Simulation summary

Crystal  System  Method  Remark  n-type SBH (polarization away from the interface) [eV]  n-type Schottky barrier with polarisation pointing towards the interface [eV]  EF − EV at the interface that the polarisation points away from [eV]  EF − EV at the interface that the polarisation points towards [eV]
short-circuited VN(111)/Pca2_1-Hf0.5Zr0.5O2(001)/VN(111) heterostructure with each electrode terminated by its N plane  8 cation planes thick, ordered alloy, rock-salt VN strained to fit the film, abrupt single-domain model, polarization counted from cubic fluorite  PBEsol on r²SCAN+rVV10 geometries  the same calculation in HSE06 missed its lab check; an electrode reconstructed; sensitive to spin  1.68  2.64  2.42  1.47
wurtzite-structured Al0.67Sc0.33N(0001) thin film with hafnium (0001) top and bottom electrodes shorted together  8 cation planes thick, ordered alloy with zigzag chains of the rarer cation, hcp Hf strained to fit the film, single domain  PBEsol in Quantum ESPRESSO on r²SCAN+rVV10 geometries  the same calculation in HSE06 missed its lab check; an interface reacted; a band edge is near the Fermi level in r2SCAN+rVV10, so carriers may spill into the film  -0.01  0.67  2.73  2.05
a shorted capacitor of wurtzite Al0.75Y0.25N (0001) between Si-ended NiSi2(111) electrodes  8 cation planes thick, ordered alloy with zigzag chains of the rarer cation, fluorite-type NiSi2 strained to fit the film, abrupt single-domain model  PBEsol with a finer k-mesh on r²SCAN+rVV10 geometries  the same calculation in HSE06 missed its lab check  1.15  0.85  1.56  1.86
ferroelectric t-PbTiO3(001) (P4mm) between (001)-oriented platinum plates with no voltage across them  17 cation planes thick, ending in TiO2, fcc Pt strained to fit the film, abrupt single-domain model  HSE06 band edges on the r²SCAN+rVV10 line-up  this method missed its lab check  1.29  0.80  1.63  2.12
a shorted capacitor of polar (Pca21) Hf0.5Zr0.5O2 (001) between RhAl(110) electrodes  8 cation planes thick, ordered alloy, CsCl-type RhAl strained to fit the film, abrupt single-domain model, polarization counted from cubic fluorite  HSE06 band edges on the r²SCAN+rVV10 line-up  this method missed its lab check  2.04  2.46  3.74  3.32
shorted ferroelectric capacitor of (001)-oriented HfO2 (space group Pca2_1) with VO2-terminated SrVO3(001) electrodes  8 cation planes thick, cubic perovskite SrVO3 strained to fit the film, abrupt single-domain model, polarization counted from cubic fluorite  PBEsol with a finer k-mesh on r²SCAN+rVV10 geometries  the same calculation in HSE06 missed its lab check; the electrode is strained by up to 7.2%; an electrode reconstructed; sensitive to spin  2.21  2.78  2.21  1.64
shorted metal-ferroelectric-metal structure of Pca2_1 Hf0.5Zr0.5O2(111) with Ru(0001) as top and bottom electrodes  6 cation planes thick, ordered alloy, hcp Ru strained to fit the film, abrupt single-domain model, polarization counted from cubic fluorite, with 1/2 H added for each outermost cation at its top interface, polarized toward the top interface  r²SCAN+rVV10  the same calculation in HSE06 missed its lab check  1.83  1.93  2.77  2.67
Pca2_1 Hf0.5Zr0.5O2(001) ferroelectric capacitor with W(001) electrodes under short-circuit boundary conditions  8 cation planes thick, ordered alloy, bcc W strained to fit the film, abrupt single-domain model, polarization counted from cubic fluorite  PBEsol on r²SCAN+rVV10 geometries  the same calculation in HSE06 missed its lab check; the electrode is strained by up to 5.2%  1.18  1.37  2.85  2.66
shorted metal-ferroelectric-metal structure of Pca2_1 Hf0.5Zr0.5O2(001) with Mo(110) as top and bottom electrodes  8 cation planes thick, ordered alloy, bcc Mo strained to fit the film, abrupt single-domain model, polarization counted from cubic fluorite  RPBE on r²SCAN+rVV10 geometries  the same calculation in HSE06 missed its lab check  1.45  1.24  2.71  2.91
wurtzite AlN(0001) film sandwiched between Ti-terminated TiN(111) electrodes under short-circuit conditions  8 cation planes thick, rock-salt TiN strained to fit the film, abrupt single-domain model  spin-polarized r²SCAN+rVV10 on geometries relaxed without spin  the same calculation in HSE06 missed its lab check; sensitive to spin  2.30  2.51  2.63  2.43
a shorted capacitor of wurtzite Al0.67Sc0.33N (0001) between Ti-ended TiN(111) electrodes  10 cation planes thick, ordered alloy with zigzag chains of the rarer cation, rock-salt TiN strained to fit the film, abrupt single-domain model  LDA on r²SCAN+rVV10 geometries  the same calculation in HSE06 missed its lab check; the electrode is strained by up to 5.6%  0.50  1.45  2.34  1.39
shorted metal-ferroelectric-metal structure of Pca2_1 HfO2(001) with Cu(111) as top and bottom electrodes  8 cation planes thick, fcc Cu strained to fit the film, abrupt single-domain model, polarization counted from cubic fluorite  LDA on r²SCAN+rVV10 geometries  the same calculation in HSE06 missed its lab check; the electrode is strained by up to 5.3%  2.16  2.35  2.18  1.98
a shorted capacitor of polar (Pca21) HfO2 (001) between RuAl(110) electrodes  8 cation planes thick, CsCl-type RuAl strained to fit the film, abrupt single-domain model, polarization counted from cubic fluorite  r²SCAN+rVV10  the same calculation in HSE06 missed its lab check  1.87  2.32  3.13  2.68
short-circuited MoSi2(110)/wurtzite AlN(0001)/MoSi2(110) capacitor  8 cation planes thick, tetragonal MoSi2 strained to fit the film, abrupt single-domain model  HSE06 band edges on the r²SCAN+rVV10 line-up  this method missed its lab check; an electrode reconstructed  2.88  2.81  2.78  2.86
shorted MIM structure with TiN(001) plates and a (001)-oriented P4mm PbTiO3 insulator  17 cation planes thick, ending in TiO2, rock-salt TiN strained to fit the film, abrupt single-domain model  LDA on r²SCAN+rVV10 geometries  the same calculation in HSE06 missed its lab check; the electrode is strained by up to 8.1%; sensitive to the k-mesh; carriers spilled into the film in r2SCAN+rVV10, so barriers and fields reflect a pinned band edge, not the interface  -0.03  -0.47  1.56  2.01
wurtzite AlN(0001) capacitor with short-circuited Pd(111) electrodes  8 cation planes thick, fcc Pd strained to fit the film, abrupt single-domain model  HSE06 band edges on the r²SCAN+rVV10 line-up  this method missed its lab check  3.70  3.33  1.96  2.33
shorted metal-ferroelectric-metal structure of Pca2_1 ZrO2(001) with Mo(110) as top and bottom electrodes  8 cation planes thick, bcc Mo strained to fit the film, abrupt single-domain model, polarization counted from cubic fluorite  r²SCAN+rVV10  the same calculation in HSE06 missed its lab check  1.48  1.28  2.93  3.13
tetragonal-phase (P4mm) BaTiO3(001) with RuO2-terminated SrRuO3(001) top and bottom contacts shorted together  17 cation planes thick, ending in BaO, at -3% biaxial strain, cubic perovskite SrRuO3 strained to fit the film, abrupt single-domain model  HSE06 band edges on the r²SCAN+rVV10 line-up  this method missed its lab check; sensitive to the k-mesh; sensitive to spin; carriers spilled into the film in r2SCAN+rVV10, so barriers and fields reflect a pinned band edge, not the interface  1.73  0.29  1.70  3.14
slab of Pca2_1 Hf0.5Zr0.5O2(001) in contact on both sides with the Si face of short-circuited MoSi2(001) electrodes  8 cation planes thick, ordered alloy, tetragonal MoSi2 strained to fit the film, abrupt single-domain model, polarization counted from cubic fluorite  RPBE on r²SCAN+rVV10 geometries  the same calculation in HSE06 missed its lab check  1.36  2.01  2.82  2.16
a shorted capacitor of wurtzite Al0.67Sc0.33N (0001) between Ir-ended IrAl(001) electrodes  8 cation planes thick, ordered alloy with zigzag chains of the rarer cation, CsCl-type IrAl strained to fit the film, abrupt single-domain model  r²SCAN+rVV10  the same calculation in HSE06 missed its lab check; the electrode is strained by up to 5.7%  1.73  1.27  1.45  1.91
a shorted capacitor of wurtzite AlN (0001) between W(110) electrodes  12 cation planes thick, bcc W strained to fit the film, abrupt single-domain model  HSE06 band edges on the r²SCAN+rVV10 line-up  this method missed its lab check  2.18  3.06  3.50  2.63
a shorted capacitor of wurtzite Al0.67Sc0.33N (0001) between Rh-ended RhAl(001) electrodes  8 cation planes thick, ordered alloy with zigzag chains of the rarer cation, CsCl-type RhAl strained to fit the film, abrupt single-domain model  r²SCAN+rVV10  the same calculation in HSE06 missed its lab check; the electrode is strained by up to 5.3%  1.86  0.92  1.19  2.13
a shorted capacitor of wurtzite Al0.67Sc0.33N (0001) between Al(111) electrodes  8 cation planes thick, ordered alloy with zigzag chains of the rarer cation, fcc Al strained to fit the film, abrupt single-domain model, with 1/3 N added for each outermost cation at its top interface, polarized toward the top interface  PBEsol on r²SCAN+rVV10 geometries  the same calculation in HSE06 missed its lab check; an electrode reconstructed  0.64  0.63  2.18  2.19
a shorted capacitor of polar (Pca21) ZrO2 (001) between Mo-ended MoN(0001) electrodes  8 cation planes thick, NiAs-type MoN strained to fit the film, abrupt single-domain model, polarization counted from cubic fluorite  LDA on r²SCAN+rVV10 geometries  the same calculation in HSE06 missed its lab check; the electrode is strained by up to 7.6%  0.92  1.58  2.89  2.23
wurtzite GaN(0001) film sandwiched between Hf-terminated HfN(111) electrodes under short-circuit conditions  8 cation planes thick, rock-salt HfN strained to fit the film, single domain  PBEsol on r²SCAN+rVV10 geometries  the same calculation in HSE06 missed its lab check; an interface reacted; a band edge is near the Fermi level in r2SCAN+rVV10, so carriers may spill into the film; in GaN, electron barriers came out too high and hole barriers too low  0.99  -0.12  0.94  2.06
a shorted capacitor of wurtzite Al0.67Sc0.33N (0001) between Pt(111) electrodes  8 cation planes thick, ordered alloy with zigzag chains of the rarer cation, at +2% biaxial strain, fcc Pt strained to fit the film, abrupt single-domain model  TASK on r²SCAN+rVV10 geometries  the same calculation in HSE06 missed its lab check  2.06  2.18  1.34  1.22
wurtzite AlN(0001) film sandwiched between Si-terminated NiSi2(001) electrodes under short-circuit conditions  8 cation planes thick, fluorite-type NiSi2 strained to fit the film, abrupt single-domain model  LDA on r²SCAN+rVV10 geometries  the same calculation in HSE06 missed its lab check; an electrode reconstructed  1.26  1.91  3.08  2.43
ferroelectric t-BaTiO3(001) (P4mm) between (001)-oriented iron plates with no voltage across them  17 cation planes thick, ending in TiO2, bcc Fe strained to fit the film, abrupt single-domain model  LDA on r²SCAN+rVV10 geometries  the same calculation in HSE06 missed its lab check; carriers spilled into the film in r2SCAN+rVV10, so barriers and fields reflect a pinned band edge, not the interface  0.05  -0.22  1.72  2.00
ferroelectric t-KNbO3(001) (P4mm) between (001)-oriented iridium plates with no voltage across them  17 cation planes thick, ending in NbO2, fcc Ir strained to fit the film, abrupt single-domain model  HSE06 band edges on the r²SCAN+rVV10 line-up  this method missed its lab check; sensitive to the k-mesh; carriers spilled into the film in r2SCAN+rVV10, so barriers and fields reflect a pinned band edge, not the interface  0.44  -0.31  2.47  3.21
wurtzite ZnO(0001) capacitor with short-circuited Pd(111) electrodes  8 cation planes thick, fcc Pd strained to fit the film, abrupt single-domain model  PBEsol with a finer k-mesh on r²SCAN+rVV10 geometries  the same calculation in HSE06 missed its lab check; sensitive to spin; a band edge is near the Fermi level in r2SCAN+rVV10, so carriers may spill into the film  -0.15  0.02  0.86  0.69
wurtzite Al0.67Sc0.33N(0001) film sandwiched between Co-terminated CoAl(001) electrodes under short-circuit conditions  8 cation planes thick, ordered alloy with zigzag chains of the rarer cation, CsCl-type CoAl strained to fit the film, abrupt single-domain model  PBEsol with a finer k-mesh on r²SCAN+rVV10 geometries  the same calculation in HSE06 missed its lab check; sensitive to spin  1.33  0.30  1.18  2.21
a shorted capacitor of tetragonal (P4mm) PbTiO3 (001) between RuO2-ended SrRuO3(001) electrodes  25 cation planes thick, ending in PbO, cubic perovskite SrRuO3 strained to fit the film, abrupt single-domain model  RPBE on r²SCAN+rVV10 geometries  the same calculation in HSE06 missed its lab check; carriers spilled into the film in r2SCAN+rVV10, so barriers and fields reflect a pinned band edge, not the interface  1.13  -0.13  0.61  1.87